DFT results

RPBE//rev-vdW-DF2 predicts that the Al(C2H5)3Cl* + Ti(CH3)Cl2* ⟶ Al(C2H5)2Cl* + Ti(C2H5)(CH3)Cl2* step at the Al-terminated γ-TiAl (110) slab (remark: may include the slab's own magnetism) has an activation barrier from the separately adsorbed reactants of 0.74 eV. RPBE ΔSCF on r2SCAN+rVV10 geometries gives an F atom (bonded to 3 Mo of the surface; one of 2 alike) of reacted XeF2 (split into Xe (with no bond to the surface) and 2 × F (on Mo)) on Mo(110), with half a layer of O in threefold hollows (2×1) (coverage 0.89 per nm²) (remark: its lab check passed, but had no case like this; other products may be lower) a core-level F 1s binding energy (from the Fermi level, calibrated to one measured line) of 684.32 eV. rev-vdW-DF2 gives the reaction CH3CHCH2* → CH3CHCH* + H* on Ru(10-15) (remark: not checked against measurements) a reaction energy (each species adsorbed separately) of -0.02 eV. DFT-r2SCAN gives a Ga atom (neighbours O at 1.82, 1.83, 1.84 and 1.86 Å; nearest metal Ga at 3.04 Å; 2.51 Å from the defect) at interstitial H (charge 0; as H on metal; nearest metals Zn at 1.7 Å, In at 2.4 Å, Ga at 2.5 Å, Ga at 2.6 Å and In at 3.0 Å) in a-InGaZnO4 cooled at a rate of 3 × 10¹² K/s (remark: a learned potential made the glass; this method's Ga and In couplings were 30 to 70% too small in two measured radicals; the isotropic part lacks core polarization; this form is never the stable one in HSE06) an isotropic ⁶⁹Ga hyperfine coupling of -22.8 MHz, a principal ⁶⁹Ga hyperfine value (smallest in size) of -22.5 MHz, a principal ⁶⁹Ga hyperfine value (middle in size) of -22.8 MHz and a principal ⁶⁹Ga hyperfine value (largest in size) of -22.9 MHz. DLPNO-CCSD(T)/CBS//B3LYP-D4 plus ωB97M-V/SMD solvation gives the aqueous cleavage of the Si-O bond of Si(CH3)3-OSi(OH)3 (a cluster model of a silylated oxide or low-k film) by HF (microsolvated by 3 extra waters, 1 mol/L etchant, associative route) (remark: this method missed its lab check) a Gibbs energy of the reactant complex relative to the separated reactants (25 °C) of 23.3 kJ/mol, a Gibbs energy of the intermediate relative to the separated reactants (adduct, 25 °C) of 126.6 kJ/mol and a Gibbs energy of the product complex relative to the separated reactants (25 °C) of 13.9 kJ/mol. DFT-r2SCAN gives interstitial He (He_i) diffusion in cubic In2O3 (path: the lowest for long-range travel, charge 0) (remark: not checked against measurements) a migration barrier of 0.96 eV, a migration volume (positive if pressure raises the barrier) of 2.5 Å³, a slope of the migration barrier with tensile biaxial strain in the (001) plane (minimum over orientations) of -40 meV/%, a slope of the migration barrier with tensile biaxial strain in the (001) plane (maximum over orientations) of -12 meV/%, a slope of the migration barrier with tensile strain under uniaxial stress along [110] (minimum over orientations) of -36 meV/% and a slope of the migration barrier with tensile strain under uniaxial stress along [110] (maximum over orientations) of 15 meV/%. RPBE//r2SCAN+rVV10 gives the reaction Si2H6(g) → SiH3* + SiH3* (dissociative adsorption; the two halves go to facing atoms of two dimer rows) at whichever two nearby dimer atoms give the lowest path (bare Si and bare Si) on bare Si(001)-2×1 in a supercell containing four dimers (1.18 nm² surface cell) (remark: r2SCAN+rVV10 missed its lab check on barriers; a spin crossing wasn't calculated; a state with two lone dangling bonds may have a lower, spin-polarized form; its electronic state is in doubt) a reverse barrier of 1.95 eV. RPBE on rescaled rev-vdW-DF2 geometries predicts that Rh substituting for one Ti atom at a depth of 1.8 Å in Si-terminated C54 TiSi2(111) (indices refer to a cell with a < b < c) (remark: the same calculation in rev-vdW-DF2 missed its lab check on pure metals; the clean surface is partly reconstructed) has a substitution energy (Rh taken from solid Rh, Ti returned to solid Ti) of 0.53 eV and a segregation energy (from the like site 4.7 Å deep, negative if this site is favored) of -0.17 eV. HSE06 (relaxed in HSE06) gives self-trapped holes (a peroxide at charge +2) in amorphous In-Zn oxide (In:Zn = 1:5) (on atoms within a few Å of an O site at the top of the valence band, originally bonded to Zn at 1.90 Å, Zn at 1.98 Å, Zn at 1.98 Å, Zn at 2.18 Å, Zn at 2.29 Å) (remark: a learned potential made the glass; not checked against measurements, and a related check on crystals missed; one site in one model) an effective correlation energy U of -0.52 eV. DFT-r2SCAN predicts that interstitial N at the (101) twin boundary in MnP-type NiSi (one solute atom per 1.01 nm²) (remark: not checked against measurements) has a segregation energy from an interstitial site in bulk NiSi (negative if bound) (most stable site) of -1.10 eV. r2SCAN+rVV10 predicts that Rh_3 on the α-cristobalite SiO2(101) surface, surface Cl concentration 4.9 nm⁻² (remark: this method missed its lab check; reactions weren't searched for, so a lower one may exist) has an energy of a form that breaks surface bonds, relative to the lowest intact form of -3.28 eV. rev-vdW-DF2 predicts that the reaction SiCl2N(C(CH3)(NCH3))(CH3)* → SiClN(C(CH3)(NCH3))(CH3)* + Cl* on Co/Si-terminated CoSi(100) (remark: not checked against measurements) has a reaction energy (each species adsorbed separately) of 0.43 eV. r2SCAN-D4//ωB97X-D3(BJ) predicts that the ligand redistribution NbF5(g) + Zn(C2H5)2(g) → Nb(C2H5)F4(g) + Zn(C2H5)F(g) (remark: not checked against measurements) has a reaction enthalpy at 298 K of 37.8 kJ/mol. rev-vdW-DF2 predicts that CH3O adsorbed on Ir(111) precovered with 11.6 F per nm² (1.03 nm² cell) has a shortest bond from adsorbate O to surface Ir of 2.16 Å, a C-H bond length within the adsorbate of 1.10 Å and a C-O bond length within the adsorbate of 1.47 Å. r2SCAN+rVV10//rev-vdW-DF2 gives the reaction Ru(Me-amd)2* → Ru(CH3NC(CH3)NCH2)(Me-amd)* + H* on Al-terminated RuAl(100) (Me-amd: N,N'-dimethylacetamidinate) (remark: the same calculation in rev-vdW-DF2 missed its lab check; the barrier may be too low, as DFT didn't follow the whole path) an activation barrier from the adsorbed reactant of 1.79 eV. scalar-relativistic PBE0 gives the Ar–As pair (neutral atoms, isolated) (state: lowest found, energy reference: free atoms) (remark: not checked against measurements) an interaction energy (0.5 Å apart) of 1154.0 eV, an interaction energy (0.6 Å apart) of 631.9 eV, an interaction energy (0.7 Å apart) of 377.6 eV, an interaction energy (0.8 Å apart) of 242.7 eV, an interaction energy (0.9 Å apart) of 161.8 eV and an interaction energy (1 Å apart) of 109.0 eV.